Calculated properties

| formula | system | method | remark | result |
|---|---|---|---|---|
| clean (111) facet of Cu | inhibitor layer of phenol (bound by phenol → C6H5O* + ½ H2), 1.48 nm² periodic slab model | RPBE//r2SCAN+rVV10 | r2SCAN+rVV10 missed its lab check on layers' densities and losses | stepwise reaction energy per added molecule for a coverage increase from 0 to 0.7 molecules/nm² 1.32 eV; stepwise reaction energy per added molecule for a coverage increase from 0.7 to 1.3 molecules/nm² 1.41 eV; stepwise reaction energy per added molecule for a coverage increase from 1.3 to 2 molecules/nm² 1.35 eV; stepwise reaction energy per added molecule for a coverage increase from 2 to 2.7 molecules/nm² 0.80 eV; stepwise reaction energy per added molecule for a coverage increase from 2.7 to 3.4 molecules/nm² -0.42 eV; stepwise reaction energy per added molecule for a coverage increase from 3.4 to 4 molecules/nm² 1.90 eV |
| unmodified HfO2(-111) in the monoclinic phase | ordered monolayer of the sulfonic acid C6H6O3S (R-SO3H → RSO3* + H*, R = phenyl, H* on a surface anion) | BEEF-vdW on rev-vdW-DF2 geometries | not checked against measurements; a small difference, which magnifies errors | incremental reaction energy per added molecule (2.29 → 4.58 nm⁻², negative if exothermic) -0.9 eV |
| amorphous Al2O3 with 7.2 OH per nm² | inhibitor layer of tris(dimethylamino)(methyl)silane (bound by SiMe(NMe2)3 + H* → SiC5H15N2* + C2H7N), 1.11 nm² cell | optB88-vdW//r2SCAN+rVV10 | r2SCAN+rVV10 missed its lab check on layers' densities and losses; one patch of a glass that a learned potential made; the slab has a lower form | stepwise reaction energy per added molecule for a coverage increase from 0 to 0.9 molecules/nm² -1.62 eV |
| a-SiO2 with an OH site density of 4.1 sites/nm² | inhibitor layer of 1-hexyne (bound by BuCCH + H* → C6H11*), 1.45 nm² periodic slab model | r2SCAN+rVV10 | this method missed its lab check on layers' densities and losses; one patch of a glass that a learned potential made; the slab has a lower form; this layer may not form | stepwise reaction energy per added molecule for a coverage increase from 0 to 0.7 molecules/nm² -1.94 eV; stepwise reaction energy per added molecule for a coverage increase from 0.7 to 1.4 molecules/nm² -1.58 eV; stepwise reaction energy per added molecule for a coverage increase from 1.4 to 2.1 molecules/nm² -1.77 eV; stepwise reaction energy per added molecule for a coverage increase from 2.1 to 2.8 molecules/nm² -1.67 eV; stepwise reaction energy per added molecule for a coverage increase from 2.8 to 3.4 molecules/nm² -1.56 eV; stepwise reaction energy per added molecule for a coverage increase from 3.4 to 4.1 molecules/nm² -1.07 eV |